r2SCAN+rVV10 gives Ho2Ni2In (Cmmm) an average volume per atom of 19.5 Å³ per atom.
r2SCAN+rVV10 predicts that OsCd$_3$In$_8$Sn$_4$As$_{16}$ (I$\bar{4}$m2, tetragonal) has an average volume per atom of 27.7 Å³ per atom.
DFT (r2SCAN) gives Pd$_5$S$_2$ (C2/c, monoclinic) an average volume per atom of 15.2 Å³ per atom.
r2SCANh predicts that Ag$_7$CuCd$_4$Si$_4$S$_{16}$ (I$\bar{4}$, tetragonal) has an average volume per atom of 21.8 Å³ per atom.